DFT results

Li₂NaAs [Fm3̄m, No. 225]; PBEsol; hole mass (harmonic mean over directions): 0.267 m_e; shear modulus (Hill average): 30.61 GPa; Young's modulus (Hill average): 72.44 GPa; elastic constant C11: 66.90 GPa; elastic constant C12: 23.73 GPa
In4SeS3 [P3m1]; r2SCAN; hole mass (harmonic mean over directions): 0.290 m_e
Na₂H₄NiSe₂O₁₀ [P1̄, No. 2], -2% (100) biaxial strain; PBE (remark: doubtful: the differences between the cells may be largely numerical noise or rounding); hole mass (harmonic mean over directions): 7.569 m_e
ZrSiC₂ [R3m, No. 160]; r2SCAN; hole mass (harmonic mean over directions): 0.811 m_e
LaCuAsCl [R3m, No. 160]; revPBE; hole mass (harmonic mean over directions): 1.686 m_e
LaLuTa2O8 [C2], -1.2% biaxial strain in the (100) plane; LDA (remark: doubtful); hole mass (harmonic mean over directions): 2.259 m_e
Ca₆As₂Cl₃Br₃ [P4̄m2, No. 115]; PBEsol; hole mass (harmonic mean over directions): 0.363 m_e
Ge₂HfZrO₆ [I4mm, No. 107], P = 6 GPa; PBE; hole mass (harmonic mean over directions): 0.692 m_e
Hf₂ZrTiO₈ [C222, No. 21], +1.5% (001) biaxial strain, out-of-plane dimension fixed; PBEsol (remark: doubtful); hole mass (harmonic mean over directions): 2.531 m_e
orthorhombic zinc silicon nitride [Pna2₁, No. 33], +1% (001) biaxial strain; r2SCAN; hole mass (harmonic mean over directions): 1.112 m_e; energy relative to the unstrained cell: 2.933 meV/atom; mean in-plane stress, positive in tension: 4.679 GPa
Sb2Te3, sheet, +2% uniaxial strain in its plane, at right angles to a shortest lattice vector; LDA; hole mass (harmonic mean over directions): 0.505 m_e; energy relative to the unstrained cell: 0.585 meV/atom; uniaxial stress, positive in tension: 0.248 N/m
zirconium orthosilicate [C2, No. 5]; PBEsol+U (remark: doubtful); hole mass (harmonic mean over directions): 2.268 m_e
ScBN₂ [Cm, No. 8], -1% (001) biaxial strain; PBE (remark: doubtful); hole mass (harmonic mean over directions): 0.792 m_e
InGa₂N₃ [I4̄m2, No. 119]; PBE+D3(BJ); hole mass (harmonic mean over directions): 0.186 m_e
Al6P5As [P3m1]; PBEsol; hole mass (harmonic mean over directions): 0.380 m_e
TaNb₂AsO₁₀ [Pm, No. 6], P = 12 GPa; r2SCAN; hole mass (harmonic mean over directions): 1.579 m_e
K₄AgAuBi₂ [C2/m, No. 12], -0.5% (100) biaxial strain; PBE+D3(BJ); hole mass (harmonic mean over directions): 1.382 m_e; energy relative to the unstrained cell: 0.155 meV/atom; mean in-plane stress, positive in tension: -0.151 GPa
ZnZrN2 [Ima2], on the lattice of SnZrN2; PBE (remark: doubtful); hole mass (harmonic mean over directions): 0.862 m_e
InBN₂ [Pmn2₁, No. 31]; PBEsol; hole mass (harmonic mean over directions): 0.559 m_e
Ba₂GaNbO₆ [Pmm2, No. 25]; PBE (remark: doubtful); hole mass (harmonic mean over directions): 1.488 m_e
Tl₆SiGeF₁₄ [Cmmm, No. 65], P = 6 GPa; LAK; hole mass (harmonic mean over directions): 1.059 m_e
γ-cuprous bromide [F4̄3m, No. 216]; r2SCAN; hole mass (harmonic mean over directions): 0.640 m_e; vs measured: hole mass 1.4 m_e (weighted average)
ScAlO3 [R32]; PBE (remark: doubtful); hole mass (harmonic mean over directions): 1.775 m_e
YAl5N6 [P3m1], +4.5% biaxial strain in the (11-20) plane, other dimensions held; PBE; hole mass (harmonic mean over directions): 1.091 m_e; energy relative to the unstrained cell: 55.25 meV/atom; mean in-plane stress, positive in tension: 15.43 GPa
K₄NaAgCl₆ [Cmmm, No. 65], +3.38% [010]/[001] shear strain; PBE (remark: doubtful: the differences between the cells may be largely numerical noise or rounding); hole mass (harmonic mean over directions): 1.944 m_e
YScInN3 [P-3m1]; PBE; hole mass (harmonic mean over directions): 0.439 m_e
SnPbSi₂O₈ [Pm, No. 6], fixed SnGeSi₂O₈ cell; PBEsol; hole mass (harmonic mean over directions): 2.181 m_e
KCr₃O₈ [C2/m, No. 12], ε_[001] = -1%, uniaxial; PBE (remark: doubtful); hole mass (harmonic mean over directions): 2.488 m_e
lead scandium tantalum oxide [Pmm2, No. 25]; rVV10 (remark: doubtful); hole mass (harmonic mean over directions): 0.593 m_e
CsNiCl3-type caesium cadmium bromide, ε_[0001] = -0.5%, uniaxial; r2SCAN (remark: doubtful); hole mass (harmonic mean over directions): 0.968 m_e
ordered In₀.₇₅Ga₀.₂₅S, nanosheet, in-plane strain: -1%, biaxial; PBE+D3; hole mass (harmonic mean over directions): 2.716 m_e
YGaN₂ [R3̄m, No. 166], fixed ScGaN₂ cell; optB88-vdW; hole mass (harmonic mean over directions): 0.674 m_e